We ran r2SCAN meta-GGA on Ga3In2NSb4 (space group R3m) and found that its volume is 28 Å³ per atom.
We ran CHGNet 0.3.0 (machine-learned potential) on HgLi2GeS2Se2 (space group Fmm2) (ε_biax = +2% in the (001) plane) and found that its volume is 24 Å³ per atom.
We ran HSE12s on Mg6Pd2AlGa (space group Pmm2) (-1% uniaxial strain along [010]) and found that its volume is 19 Å³ per atom.
When ordered KBr0.5I0.5 (space group P4/mmm) is calculated with r²SCAN0, the volume is 40 Å³ per atom.
When AlLu4Mg3 (space group P4/mmm) (ε_biax = -1.2% in the (001) plane) is calculated with PET-OMat-S (machine-learned potential), the volume is 25 Å³ per atom.
When Hf6NO (space group R-3) is calculated with DFT (PBEsol), the volume is 17 Å³ per atom.
When LiCs2NF6 (space group Fm-3m) (at 6 GPa) is calculated with PET-OMat-S (machine-learned potential), the volume is 14 Å³ per atom.
We ran HSE06 hybrid DFT on BiInAgNi3 (space group P-6m2) and found that its volume is 16 Å³ per atom.